* GaNiHf [P6̄2m, no. 189], +3% [0001] uniaxial strain: GGA-PBEsol electronic DOS in a window of about ±0.2 eV centered on the Fermi energy 0.429 states/eV per atom